First-principles data

| compound | symmetry | case | functional | remark | surface energy [J/m²] | lab value |
|---|---|---|---|---|---|---|
| 15R-zinc sulphide(112̄0) slab | - | 3.8 Å film | GGA-PBEsol | - | 0.4 | - |
| RuVO₄(100) slab | Cmmm, orthorhombic | 13.0 Å film | AM05 | doubtful: it includes the strain energy of another functional's geometry | 1.0 | - |
| face-centered cubic copper(111) slab | - | 16.8 Å film | MEAM (force field) | - | 1.2 | Cu (fcc, Fm-3m): mean surface energy = 1.7 J/m² |
| Ir₃Ni₂(100) slab | C2/m, monoclinic | 3.8 Å film | SevenNet-l3i5 (machine-learned potential) | - | 1.7 | - |
| Au₂Ag(0001) slab | P3̄m1, trigonal | 21.1 Å film | r2SCAN+rVV10 | doubtful: it includes the strain energy of another functional's geometry | 1.0 | - |
| TiNbC2 | P4/mmm | (110) surface, 8.8 Å film | GGA-PBE | doubtful: it includes the strain energy of another functional's geometry | 1.4 | - |
| NaMoO₂(112̄0) slab | R3̄m, rhombohedral | 4.2 Å film | r²SCAN | doubtful: it includes the strain energy of another functional's geometry | 1.4 | - |
| WGeSi | I4mm | (100) surface, 8.2 Å film | PET-OMat-S (machine-learned potential) | - | 2.2 | - |
| SrAu₂As₂(100) slab | P4/nmm, tetragonal | 9.0 Å film | revPBE+D3(BJ) | doubtful: it includes the strain energy of another functional's geometry | 1.1 | - |
| Nb₂CTe(100) slab | Imm2, orthorhombic | 6.4 Å film | GGA-PBEsol | doubtful: it includes the strain energy of another functional's geometry | 0.9 | - |
| rutile hafnia(001) slab | - | 6.4 Å film | RPBE | doubtful: it includes the strain energy of another functional's geometry | 1.4 | - |
| ordered Ga₀.₅Al₀.₅As(010) slab | Cm, monoclinic | 4.0 Å film | r²SCAN | - | 0.6 | - |
| MnFe(110) slab | Pm3̄m, cubic | 3.9 Å film | DFT-LDA | doubtful: it includes the strain energy of another functional's geometry | 3.2 | - |
| Mg₂ZnPd(110) slab | Fm3̄m, cubic | 6.9 Å film | rev-vdW-DF2 | doubtful: it includes the strain energy of another functional's geometry | 1.0 | - |
| HfTiC2 | P4/mmm | (110) surface, 6.7 Å film | GGA-PBEsol | - | 1.9 | - |
| orthorhombic nickel germanide(010) slab | Pnma, orthorhombic | 3.4 Å film | PET-OMat-S (machine-learned potential) | - | 1.1 | - |
| VMoN₂(101̄0) slab | P3̄m1, trigonal | 4.8 Å film | PET-OMAD-S (machine-learned potential) | - | 2.0 | - |
| tantala (Ta₂O₅) | Cmmm, orthorhombic | (010) face, 19.5 Å film | PW91 | doubtful: it includes the strain energy of another functional's geometry | 0.6 | - |
| CoAl₃(111) slab | Pm3̄m, cubic | 13.0 Å film | MEAM (force field) | - | 1.1 | - |
| copper chromium disulfide (CuCrS₂) | R3m, rhombohedral | (112̄0) face, 3.5 Å film | MACE-MPA-0 (machine-learned potential) | - | 0.4 | - |
| tungsten mononitride (WN) | P6₃mc, hexagonal | (101̄0) face, 10.0 Å film | r2SCAN+rVV10 | doubtful: it includes the strain energy of another functional's geometry | 1.5 | - |
| Ir2Co | Immm | (100) surface, 4.0 Å film | GGA-PBEsol | - | 3.2 | - |
| ScInN2 | P4/mmm | (110) surface, 4.6 Å film | rev-vdW-DF2 | doubtful: it includes the strain energy of another functional's geometry | 1.1 | - |
| Ga₄AlP₂As₃(112̄0) slab | R3m, rhombohedral | 5.9 Å film | PET-OMat-S (machine-learned potential) | - | 0.7 | - |
| ZrBrCl(100) slab | P4/nmm, tetragonal | 7.0 Å film | GGA-PBE | - | 0.1 | - |
| beta-gallium nitride(110) slab | - | 6.4 Å film | GGA-PBE | doubtful: it includes the strain energy of another functional's geometry | 2.0 | - |
| Be₃ZnS₂Se₂(112̄0) slab | R3m, rhombohedral | 7.2 Å film | GGA-PBEsol | - | 0.4 | - |
| YSc4N5 | C2/m | (100) surface, 18.8 Å film | PET-OMat-S (machine-learned potential) | - | 2.7 | - |
| vanadium disulfide (VS₂) | P4₂/mnm, tetragonal | (100) face, 11.3 Å film | SevenNet-l3i5 (machine-learned potential) | - | 0.0 | - |
| ordered Al₀.₇₅In₀.₂₅(100) slab | I4/mmm, tetragonal | 6.3 Å film | GGA-PBE | - | 0.6 | - |
| Hg₂Zn₂Se₂TeS(112̄0) slab | R3m, rhombohedral | 4.3 Å film | GGA-PBE | - | 0.1 | - |
| TiTaC₂(112̄0) slab | R3̄m, rhombohedral | 7.7 Å film | GGA-PBEsol | - | 3.8 | - |